DFT results

r²SCAN with spin–orbit coupling run on SnF2 (space group C2/m, no. 12) finished: valence-band spin splitting = 0.00 meV, k-linear spin-splitting coefficient of the valence band = 0.00 eV Å, conduction-band spin splitting = 0.00 meV, conduction-band spin-splitting constant α = 0.00 eV Å
DFT-r2SCAN run on InPdLiF6 (space group P42nm, no. 102) finished: energy above the hull (EAH) = 22 meV/atom, atomisation energy per atom = 3.90 eV/atom, density ρ = 4.92 g/cm3